Computed values

With ωB97M-V without VV10//ωB97X-D3(BJ), we obtain for gaseous Mg(OEt)2 (name: diethoxomagnesium) (remark: not checked against measurements) a mean static electronic polarizability of 12.1 Å³.

Calculations on gaseous HfH3Cl (name: chlorotrihydridohafnium) with ωB97M-V without VV10//ωB97X-D3(BJ) (remark: not checked against measurements) yield a mean static electronic polarizability of 8.77 Å³.

Calculations on gaseous SiMe3(NH2) (name: aminotrimethylsilane) with ωB97M-V without VV10//ωB97X-D3(BJ) (remark: not checked against measurements) yield a mean static electronic polarizability of 11.0 Å³.

With ωB97M-V without VV10//ωB97X-D3(BJ), we obtain for gaseous Mg(SH) (name: (sulfanyl)magnesium) (remark: not checked against measurements) a mean static electronic polarizability of 11.3 Å³.